Q: What does PBEsol give for La2Ru3Fe [R-3m]?
A: The formation enthalpy is -0.06 eV atom⁻¹.

Task: estimate the r²SCAN result for SrCaPt2Zn [Imm2].
Answer: calculated band gap 0.00 eV